formula & symmetry & system & theory & remark & result & lab value \\
\hline
Hf2CSb & P63/mmc, hexagonal & - & r2SCAN+rVV10, with independent particles & - & extinction coefficient k of the film at 193 nm 2.13; index of refraction of the film at 193 nm 1.84; absorber thickness for OD = 3 at λ = 193 nm 50 nm & - \\
MnSb2Se4 & C2/m, monoclinic & - & r2SCAN+rVV10 & - & cell volume per atom 26.1 Å^3/atom & - \\
AuLa4Te3 & Pm-3m, cubic & - & r2SCAN & - & formation energy per atom -1.55 eV per atom & - \\
KMgBO3 & P213 & (100) surface & r2SCAN & - & γ_surf 0.78 J m-2 & - \\
BaGe2O5 & Cmce & - & DD-r2SCANH with spin-orbit coupling & - & computed energy gap 5.24 eV & - \\
SnIr3La6 & I4/mcm, tetragonal & - & r2SCAN & - & modulus of elasticity in shear 17 GPa; Young's modulus 47 GPa & - \\
Pb4SnTeS4 & R3m & - & HSE06+D3 & - & formation energy per atom -0.53 eV per atom & - \\
RuSb & Pnma, orthorhombic & - & r2SCAN & - & modulus of elasticity in shear 60 GPa; Young's modulus 159 GPa & - \\
Y3LuN4 & Cmmm, orthorhombic & - & r2SCAN & - & formation energy per atom -1.98 eV per atom & - \\
NbLaSi3 & P63/mmc, hexagonal & - & r2SCAN & - & modulus of elasticity in shear 80 GPa; Young's modulus 196 GPa & - \\
Dy14Pb3S24 & C2, monoclinic & - & HSE06 & 4f moments left out & net spin moment 0.00 μB/atom & - \\
β-As2Te3 & R-3m & - & r2SCAN+D4 & - & mass per unit volume 6.20 g/cm3; energy relative to competing phases 19 meV atom⁻¹ & As2Te3 (monoclinic, C2/m): density = 6.25 g/cm³ \\
Ta2V3Si & P63/mmc & - & r2SCAN with the coupling to phonons & - & Sommerfeld constant γ from r2SCAN 22.41 mJ/(mol K²) & - \\
PtLa2Ge & Amm2, orthorhombic & - & r2SCAN & - & cell volume per atom 26.5 Å^3/atom & - \\
ZnLa6Si2 & P-62m, hexagonal & - & revTPSS & - & mass per unit volume 6.26 g/cm3; D(E_F) 1.32 per eV per atom & - \\
PtSc4Ge3(111) surface & Pmm2, orthorhombic & - & r2SCAN & - & γ_surf 1.10 J m-2 & - \\
CoTi2 & Fd-3m, cubic & - & r2SCAN & - & mass per unit volume 5.86 g/cm3; energy relative to competing phases 65 meV atom⁻¹; E_coh per atom 4.91 eV per atom; D(E_F) 0.93 per eV per atom & - \\
BiGa2P & I-42d, tetragonal & temperature: 300, grain: 20, mass of: Bi, mass: 127.6 & Boltzmann equation in the hybrid HSE06, with Bi's mass set to 127.6 & k-mesh untested & average κ_L at 300 K (HSE06 BTE, one element's mass modified) 15.91 W/(m K); maximum directional κ_lat at T = 300 K from the phonon BTE with HSE06 force constants and an artificial mass for one element 16.97 W/(m K); phonon thermal conductivity κ_ph in the lowest-κ direction at 300 K, from the Boltzmann equation with the HSE06 hybrid functional and a modified mass for one element 13.78 W/(m K); phonon thermal conductivity anisotropy (highest/lowest direction) at 300 K from the Boltzmann equation in HSE06, with mass substitution on one element 1.23; directionally averaged lattice thermal conductivity of the isotopically pure crystal at 300 K from the Boltzmann transport equation using HSE06, with an altered atomic mass for one element 16.24 W/(m K); κ_lat(300 K) along the a axis from the BTE with HSE06 force constants and mass substitution on one element 16.97 W/(m K) & - \\
Sc3In2Te6 & C2/m & - & Ziman's formula (on r2SCAN's electron-phonon coupling, with PBEsol's spin-orbit correction) & - & (1/ρ)(dρ/dT) of the phonon-limited resistivity at 300 K in r2SCAN with any SOC correction 0.347 % per K & - \\
Tl7Te5 & C2/m & - & r2SCAN & - & bulk elastic modulus 16 GPa & - \\
Bi5O2S5 & C2/m, monoclinic & - & r2SCAN & - & root-mean-square band velocity at E_F 3.49 10⁵ m/s; plasma frequency along the a axis 1.44 eV; ω_p,b 2.05 eV; Drude plasma frequency for E ∥ c 1.71 eV & - \\
Heusler Co2FeIn & Fm-3m & - & r2SCAN, with independent particles & - & extinction coefficient k of the film at 248 nm 1.85; index of refraction of the film at 248 nm 1.92 & - \\
Ta2TiO6 & P-1, triclinic & - & r2SCAN & - & cell volume per atom 11.4 Å^3/atom & - \\
Ni4Zr3As4 & Immm, orthorhombic & spin-orbit: if heavy & r2SCAN with the coupling to phonons & - & Sommerfeld coefficient γ (r2SCAN, SOC-corrected where applicable) 12.87 mJ/(mol K²) & - \\
ZrSeS & P3m1, trigonal & - & r2SCAN+rVV10 & - & bulk elastic modulus 36 GPa & - \\
Ni4ScP2(311) surface & P42/mnm, tetragonal & spin-paired calculation & r2SCAN & - & γ_surf 1.92 J m-2 & - \\
NaP2 & C2/m, monoclinic & - & r2SCAN & - & modulus of elasticity in shear 19 GPa; Young's modulus 48 GPa & - \\
olivine-type Ca2SiSe4 & - & - & AMSET without the carriers' screening of phonons (r2SCAN's bands fitted to HSE06's, with spin-orbit coupling) & - & fraction of hole scattering due to polar phonons in the pure crystal at 600 K 96 %; thermoelectric power factor (PF) anisotropy ratio, best/worst axis, with hole doping optimized for the best axis (AMSET, T = 600 K) 4.2; AMSET best-axis power factor S²σ at optimal hole doping at 600 K 4.7 μW/(cm K²); σ (p = 10¹⁹ cm⁻³, 600 K, AMSET) 3 S/cm; hole mobility at p = 10¹⁹ cm⁻³ and 600 K (AMSET) 2 cm²/(V s) & - \\
Cs3Nb2Cl9 & P63/mmc & - & r2SCAN+rVV10 & - & net spin moment 0.00 μB/atom & - \\
AgZnGaTe3 & Cm & - & r2SCAN+rVV10 & - & lattice contribution to the thermal conductivity at 300 K, maximized over direction (Boltzmann equation, r2SCAN functional) 3.46 W/(m K) & - \\
Sn2O3 & P21/c & - & vdW-DF3-opt2 & - & mass per unit volume 6.17 g/cm3; energy relative to competing phases 1 meV atom⁻¹ & - \\
Pb2CdTeO6 & C2/c & - & r2SCAN & - & bulk elastic modulus 113 GPa & - \\